DFT results

Crystal  Symmetry  Method  Remark  Formation energy [eV per atom]  experiment
trigonal ordered In0.25Sc0.25Al0.5N  P3m1  PET-MAD-S 1.6 (machine-learned potential)  -  -1.2  -
monoclinic NbPtSe4  P2_1/m  rev-vdW-DF2  -  -0.6  -
trigonal Tl3BiSbCl9  P3m1  DFT-PBE  -  -1.0  -
In4P2AsBi  R3m  DFT-PBE  -  -0.1  -
rhombohedral Hf2Si3C5  R3m  rev-vdW-DF2  -  0.4  -
trigonal PtSSe  P3m1  optB86b-vdW  -  -0.4  -
monoclinic ordered Ga0.875Al0.125P0.75Sb0.25  Pm  DFT-PBE  doubtful: it includes the strain energy of another functional's geometry  -0.3  -
rhombohedral InSbSe2Te  R3m  DFT (LDA)  -  -0.3  -
BaAl2PbO6  R32  DFT-PBE  -  -2.1  -
KLaHfTiO6  F-43m  SevenNet-l3i5 (machine-learned potential)  -  -3.1  -
hexagonal SbVC2  P6_3mc  PBE+D3(BJ)  -  0.8  -
AlSb  F-43m  DFT-PBEsol  -  -0.1  formation enthalpy = -0.26 eV/atom (zincblende, 300 K)